Calculated properties

When tetragonal CrCo<sub>6</sub>Sn (space group P4/mmm, tetragonal) is calculated with PET-OMat-S (machine-learned potential), the G<sub>VRH</sub> is 104.1 GPa, the Young's modulus E in the Hill approximation is 256.0 GPa, the elastic constant C<sub>11</sub> is 248.7 GPa, the elastic constant C<sub>12</sub> is 119.8 GPa, the elastic constant C<sub>13</sub> is 107.9 GPa and the elastic constant C<sub>33</sub> is 251.4 GPa.